Calculated properties

At the PBEsol+DMFT level, a neutral cobalt-on-iron antisite defect in Fe-Co-Ga compound FeCo$_2$Ga [P4/mmm] (32-atom cell) shows a largest screened d-shell local moment in the paramagnetic phase of 2.516 μB and a largest unscreened (instantaneous) d-shell local moment of 2.738 μB.
At the PBEsol level, MnPd3Pt2 [C2] (remark: not the ground state) shows a formation enthalpy of -0.17 eV atom⁻¹.
At the r2SCAN level, zinc-site rhodium in ilmenite-type zinc metastannate [R$\bar{3}$] (1 in 8) (remark: doubtful: a missing or small moment may come from starting with too little spin, or none) shows an average distance from the dopant site to its 6 nearest neighbors of 2.106 Å.
At the r2SCAN level, the neutral zinc vacancy (site 2 of 3) in cadmium zinc oxide (CdZn$_5$O$_6$) [C222] (24-atom cell) shows an average nearest-neighbor outward relaxation at the defect site of 0.248 Å and a displacement d$_{max}$ of the most displaced host atom of 0.274 Å.
According to HSE06, CsTl$_3$Cd$_2$Ti$_2$O$_8$ [P$\bar{4}$] (remark: doubtful: the cell and its end members may not have kept one structure) has a ΔE$_{mix}$ vs. I$\bar{4}$ Cs$_2$CdTiO$_4$ and I$\bar{4}$ Tl$_2$CdTiO$_4$ of 3.613 meV/atom.
At the r2SCAN+SOC level, filled skutterudite NdOs$_4$P$_{12}$ shows a D(E) averaged from about 0.4 eV below to about 0.4 eV above E$_F$ of 0.420 states/eV per atom, a maximum site-projected spin moment of 2.800 μB and a maximum on-site orbital magnetic moment (absolute value) of 0.587 μB.
At the r2SCAN level, a (110) slab of Ti-Pd-Ni-Sn compound TiPdNiSn [F$\bar{4}$3m] (11.0 Å film) shows a specific surface energy of 1.43 J m⁻².
According to N12, beryllium mercury sulfide (BeHg$_3$S$_4$) [I$\bar{4}$2m] has a hole conductivity effective mass (directional harmonic mean) of 0.240 m₀.